Simulation summary

Formula & Space group & Case & Method & Remark & Result \\
\hline
barium strontium titanium nitride BaSrTi$_2$N$_4$ & P4mm & - & DFT-r2SCAN & signs depend on the cell's orientation & r33 (electronic contribution) -2.29 pm/V; r13 (electronic contribution) -0.41 pm/V; r51 (electronic contribution) -0.48 pm/V \\
scandium gallium chromium oxide ScGaCr$_2$O$_6$ & R3 & at 300 K & r²SCAN+U & - & ω at 50% κ$_{ph}$ accumulation 87 cm⁻¹; ω at 90% κ$_{ph}$ accumulation 223 cm⁻¹ \\
Ga2SbP & P-4m2 & - & DFT-HSE06 & - & ion-clamped dielectric constant 11.3; optical refractive index 3.36; birefringence Δn 0.040; below-gap reflectance 0.294; electronic contribution to the polarizability 17.8 Å³ per formula unit \\
iron aluminum silicide FeAl$_3$Si$_2$ & Pbcn & at 600 K & DFT-r2SCAN & - & percentage ratio of third-order to harmonic forces under classical thermal sampling 22; four-phonon scattering as a percentage of all scattering of heat-carrying phonons 7; tunnelling contribution as a percentage of thermal conductivity 21 \\
half-Heusler ScPdBi & - & CB electrons & r²SCAN + SOC & The undoped crystal's own electrons and holes change the coefficient by 10 μV/K or more up to 10¹⁹ per cm³ at 300 K, up to 10²⁰ at 600 K and up to 10²⁰ at 900 K, and the second set's often at heavier doping and lower temperature too. Those values, of which some even have their sign reversed, hang on the gap, and on giving electrons and holes the same relaxation time. HSE06 gives these bands a gap of 0.24 eV & maximum S²σ/τ at 300 K 21 ×10¹⁰ W/(m K² s); maximum S²σ/τ at 600 K 54 ×10¹⁰ W/(m K² s); maximum S²σ/τ at 900 K 87 ×10¹⁰ W/(m K² s) \\
indium aluminum molybdenum oxide InAlMoO$_6$ & P4$_2$nm & at 300 K & DFT-r2SCAN & - & lattice contribution to the thermal conductivity 7.7 W/(m K); monoisotopic lattice thermal conductivity 7.8 W/(m K); lattice thermal conductivity κ$_L$ for 100 nm grains 5.4 W/(m K); lattice component of thermal diffusivity 2.8 mm²/s; isochoric volumetric heat capacity 2.77 MJ/(m³ K); heat-capacity-weighted anharmonic phonon linewidth as a percentage of frequency 2.1 \\
rubidium cerium telluride RbCeTe$_2$ & R$\bar{3}$m & - & r²SCAN+rVV10 & - & square root of the c-axis mean-square displacement (MSD) of Rb at 298 K 0.132 Å; 298 K rms displacement ⟨u_⊥c²⟩^(1/2) of rubidium atoms 0.149 Å; square root of the c-axis mean-square displacement (MSD) of Ce at 298 K 0.120 Å; 298 K rms displacement ⟨u_⊥c²⟩^(1/2) of cerium atoms 0.100 Å; square root of the c-axis mean-square displacement (MSD) of Te at 298 K 0.116 Å; 298 K rms displacement ⟨u_⊥c²⟩^(1/2) of tellurium atoms 0.113 Å \\
ZrGe$_2$O$_6$ & C2/c & - & DFT-r2SCAN & - & E_above_hull 69 meV/atom; crystal binding energy relative to isolated atoms 5.79 eV atom⁻¹; density 4.32 g/cm^3 \\
lanthanum iron germanide LaFeGe$_3$ & I4mm & - & DFT-r2SCAN & - & thermal pressure slope ∂P$_{th}$/∂T along a at 300 K 3.6 MPa/K; compressive thermal stress along b per unit temperature rise in a fixed cell at 300 K 3.6 MPa/K; compressive thermal stress along c per unit temperature rise in a fixed cell at 300 K 3.0 MPa/K \\
Ru2ErGe2 & No. 139 & - & DFT-r2SCAN & - & vib. free energy (50 K) 32 meV/atom; vib. free energy (100 K) 28 meV/atom; vib. free energy (200 K) 8 meV/atom; vib. free energy (298 K) -22 meV/atom; vib. free energy (600 K) -156 meV/atom; vib. free energy (1000 K) -394 meV/atom \\
lithium thallium neptunium chloride LiTlNpCl$_6$ & P$\bar{3}$1c & - & r²SCAN+rVV10 & - & frequency of the highest phonon mode 325 cm⁻¹ \\
strontium copper rhodium oxide Sr$_2$CuRhO$_5$ & Cmc2$_1$ & - & DFT-r2SCAN & - & mean on-site interatomic force constant (IFC) for Sr 122 N/m; mean on-site interatomic force constant (IFC) for Cu 221 N/m; mean on-site interatomic force constant (IFC) for Rh 419 N/m; mean on-site interatomic force constant (IFC) for O 163 N/m \\
barium gold scandium oxide Ba$_2$AuScO$_4$ & P4/mmm & - & DFT-r2SCAN & without LO-TO splitting & highest phonon wavenumber at q = 0 (without LO–TO splitting) 679 cm⁻¹ \\
Ca$_2$CuO$_2$Br$_2$ & I4/mmm & - & r²SCAN+rVV10 & - & E_above_hull 0.0 meV/atom; crystal binding energy relative to isolated atoms 4.66 eV atom⁻¹; density 4.38 g/cm^3 \\
Cu$_3$VSe$_2$S$_2$ & Cmm2 & CB electrons & r²SCAN + SOC & The undoped crystal's own electrons and holes change the coefficient by 10 μV/K or more up to 10¹⁹ per cm³ at 900 K, and the second set's often at heavier doping and lower temperature too. Those values, of which some even have their sign reversed, hang on the gap, and on giving electrons and holes the same relaxation time. r2SCAN usually makes a gap too narrow. HSE06 gives these bands a gap of 1.77 eV & maximum S²σ/τ at 300 K 14 ×10¹⁰ W/(m K² s); maximum S²σ/τ at 600 K 25 ×10¹⁰ W/(m K² s); maximum S²σ/τ at 900 K 29 ×10¹⁰ W/(m K² s) \\
strontium nickel cobalt fluoride SrNiCoF$_6$ & P$\bar{3}$1c & at 300 K & r²SCAN+U & - & lattice thermal conductivity κ$_L$ of an individual 100 nm crystallite along the a axis 3.1 W/(m K); phonon thermal conductivity in the b direction inside one 100 nm grain 3.1 W/(m K); phonon thermal conductivity in the c direction inside one 100 nm grain 2.6 W/(m K) \\